YRh4Sn3 [R-3m] by r²SCAN -> unscreened plasma energy of free electrons 4.22 eV, least unscreened plasma energy over polarisations 3.24 eV, lowest plasmon 17.25 eV, sunlight absorbed by an opaque piece 46 %, daylight through a 10 nm film 30 %, width of hyperbolic range 0.00 eV